Simulation summary

Formula; Case; Method; Remark; Result; experimental value
gamma-InSe; interstitial Zn atom (Zn_i); G0W0@r2SCAN + r2SCAN+rVV10 relaxation energies; "a lower state may be missing; a charge may not be stable; not converged with the cell's size; not checked against measurements"; "ε(+2/+1) − E_v 1.01 eV; ε(+1/0) − E_v 1.26 eV"; -
corundum (Al2O3); interstitial Fe atom (Fe_i); DD-RSH-CAM; "a lower state may be missing; less sure for a partly filled d or f shell; the host's gap may be too wide; this method missed its lab check"; "ε(−1/−2) − E_v 9.05 eV; E_c − ε(−1/−2) 0.93 eV"; -
Si; substitutional Nb dopant (Nb_Si); G0W0@r2SCAN + r2SCAN relaxation energies; "less sure for a partly filled d or f shell; not converged with the cell's size; not checked against measurements"; ε(+1/0) − E_v 0.52 eV; Si (Fd-3m): defect level below the conduction band 0.62 eV (for Nb, donor, Nb implanted, junction space-charge techniques)
Ge on Se's site in free-standing monolayer 2H-MoSe2; -; rev-vdW-DF2; such values missed their lab check; "ε(+1/0) − E_v -0.18 eV; donor ionization energy (+1/0) 1.68 eV; (+1/0) transition level referenced to vacuum -5.72 eV; acceptor ionization energy (0/−1) 0.82 eV; E_c − ε(0/−1) 0.67 eV; (0/-1) transition level referenced to vacuum -4.71 eV"; -